LiClO4 [I-42m]
functional: the RPA on parting layers (on PBE's orbitals, with r²SCAN+rVV10's spacing and relaxation)
RPA exfoliation energy: 12.1 meV/Å^2